DFT results

Calculations on Au2CdGeTe4 (space group Amm2, #38) with CHGNet 0.3.0 (machine-learned potential) (remark: doubtful: it relaxed to a cell whose proportions differ from the given one's by over 8%) yield a volume of 33.2 Å³ per atom.
With SOGGA, we obtain for YCo3Ni2 (space group P6/mmm, #191) (FM configuration) a volume of 13.0 Å³ per atom.
Calculations on Ba3Hf2S7 (space group I4/mmm, #139) with SevenNet-0 (machine-learned potential) yield a volume of 26.8 Å³ per atom.
Calculations on rhombohedral ErOF with DFT-PBEsol yield a volume of 12.8 Å³ per atom.
With DFT-PBEsol, we obtain for ordered MgS0.125Se0.875 (space group P3m1, #156) a volume of 25.7 Å³ per atom.
Calculations on Ba3Fe2GeO9 (space group P-3m1) with DFT-PBEsol yield a volume of 11.9 Å³ per atom.
With MACE-MPA-0 (machine-learned potential), we obtain for MnPtPdNi (space group P2/m, #10) a volume of 14.3 Å³ per atom.
Calculations on CoNi3 (space group I4/mmm, #139) with DFT (LDA) yield a volume of 10.0 Å³ per atom.